Computed values

| Crystal | Space group | Functional | Density [g/cc] | Average nearest-neighbor distance [Å] | a-axis length [Å] | Cell length c [Å] |
|---|---|---|---|---|---|---|
| V6CrGe | P-3 | DFT-r2SCAN | 6.837 | 2.404 | 6.656 | 8.171 |